| Compound | Symmetry | System | Theory | Result |
|---|---|---|---|---|
| tetragonal CsAuO | #139 | neutral Cs monovacancy (VCs), Cs-rich | r²SCAN+rVV10 | defect formation energy 3.51 eV |
| tetragonal BeCdGe₂P₄ | #82 | (100) facet, top layer half a layer of P, then P, from the bulk band edges | r2SCAN | ionization energy 5.30 eV |
| orthorhombic TiP₂S₆ | #43 | (100) facet, top layer half a layer of S, then S, P, half a layer of S and Ti, from the bulk band edges | HSE06 | electron affinity 4.26 eV |
| monoclinic K₄B₁₀O₁₅(OH)₄ | #15 | Pm incorporated on the K sublattice (PmK), 8f site at (0.22, 0.39, 0.35) | r²SCAN with HSE06 band edges | unpaired electrons outside 4f shells (charge +2) 0.00; unpaired electrons outside 4f shells (charge +1) 1; unpaired electrons outside 4f shells (charge 0) 0.00; unpaired electrons outside 4f shells (charge -1) 1; unpaired electrons outside 4f shells (charge -2) 0.00 |